Computed values

## (Zn, Hf)-codoped w-AlN with Zn on 8.33% and Hf on 8.33% of cation sites, (0001) film at 0% biaxial strain, one quasi-random Al40Zn4Hf4N48 cell
r2SCAN+rVV10 results
remark: not checked against measurements
clamped static relative permittivity perpendicular to the c axis: 8.55
static dielectric constant along c at fixed strain: 11.33

## wurtzite Al0.67Sc0.33N containing 16.7 at.% lanthanum relative to total cations, (0001) film at -2% biaxial strain, one quasi-random Al24Sc16La8N48 cell
r2SCAN+rVV10 results
remark: not checked against measurements
clamped static relative permittivity perpendicular to the c axis: 13.71
static dielectric constant along c at fixed strain: 16.08